First-principles data

compound & symmetry & system & theory & remark & electronic density of states near the Fermi level (within about 0.4 eV) [states/eV per atom] \\
\hline
MgYAu2 & Fm-3m & In substituting for Mg, 1 in 8 & DFT-HSE06 & - & 0.437 \\
Ca$_{5}$Ir$_{3}$O$_{12}$ & P-62m & Mn atom occupying an Ir lattice site, 1 out of 6 & DFT-HSE06 & doubtful: the cells may be in different spin or electronic states, so their differences needn't come from the stated change & 0.077 \\